{"compound": "monoclinic In4Mn4Se5S5", "space_group": "Cm", "method": "DFT (r2SCAN)", "magnetic Curie temperature [K]": 66, "T_ord (mean field) [K]": 125, "Curie-Weiss temperature θCW [K]": -205, "total magnon bandwidth W_mag [meV]": 13}
{"compound": "LaRhBi2", "space_group": "P4/nmm", "method": "DFT (r2SCAN)", "magnetic Curie temperature [K]": 134}
{"compound": "Eu5(BO3)3F", "space_group": "Pnma", "method": "r2SCAN+U", "magnetic Curie temperature [K]": 11, "T_ord (mean field) [K]": 15, "Curie-Weiss temperature θCW [K]": 15, "total magnon bandwidth W_mag [meV]": 1.9, "magnon stiffness constant D [meV Å²]": 2.7, "exchange constant A [pJ/m]": 0.15}
{"compound": "trigonal Ga3Co2", "space_group": "P-3m1", "method": "DFT (r2SCAN)", "magnetic Curie temperature [K]": 89}
{"compound": "trigonal OsY2Ba3O9", "space_group": "P-3m1", "method": "DFT (r2SCAN)", "magnetic Curie temperature [K]": 95}
{"compound": "monoclinic RuPdCa2O6", "space_group": "C2/m", "method": "DFT (r2SCAN)", "magnetic Curie temperature [K]": 125, "Curie-Weiss temperature θCW [K]": -38}
{"compound": "Cr2TaO6", "space_group": "P-31m", "method": "DFT (r2SCAN)", "magnetic Curie temperature [K]": 180, "T_ord (mean field) [K]": 223, "Curie-Weiss temperature θCW [K]": 223, "total magnon bandwidth W_mag [meV]": 71, "magnon stiffness constant D [meV Å²]": 128, "exchange constant A [pJ/m]": 2.8}
{"compound": "cubic Ti2CuTe4", "space_group": "Fd-3m", "method": "DFT (r2SCAN)", "magnetic Curie temperature [K]": 179, "magnon stiffness constant D [meV Å²]": 1370, "exchange constant A [pJ/m]": 3.2}